Task: estimate the HSE result for K2SiAs2 (Ibam, orthorhombic).
Answer: theoretical band gap 1.70 eV

Task: estimate the r²SCAN result for Pt5Zn2Sn (I4/mmm, tetragonal).
Answer: bulk modulus B 205 GPa

Task: estimate the r2SCAN+U result for AgFeV2O7 (P-1, triclinic).
Answer: phonon mean free path at 50% cumulative lattice thermal conductivity at room temperature (BTE, r2SCAN+U) 2.1 nm and Γ_4ph/Γ_total of heat-carrying phonons at room temperature (r2SCAN+U, BTE) 24.9 %

Task: estimate the r2SCAN+rVV10 result for glaserite K3Na(SO4)2.
Answer: magnetization M 0.00 Bohr magnetons per atom